Calculated properties

We ran r2SCAN+rVV10 on a gain peak (mostly the S-H stretch of weakly hydrogen-bonded SH bonded to Mo) in the infrared difference spectrum (after less before, reacting groups only, field normal to the surface, 20 cm-1 line width) of the step O-MoOCl3* + H2S → O-MoOCl2(SH)* + HCl (earlier: MoOCl4 binds at O-H and loses Cl as HCl) on α-cristobalite SiO2(101) with 4.9 single silanols per nm² (1.6 nm² cell) (remark: not checked against measurements; the product may have lower forms) and found that its height-matched single-line IR intensity gained per simulation cell is 7.4 km/mol.